Calculated properties

At the DFT-PBE level, a (0 0 1)-oriented beta-TaNO surface (10.3 Å slab) shows a surface energy per unit area of 1.60 J/m2.
At the DFT-PBEsol level, a (11-20)-oriented CdHgTe2 surface [P3m1, #156] (6.9 Å slab) shows a surface energy per unit area of 0.20 J/m2.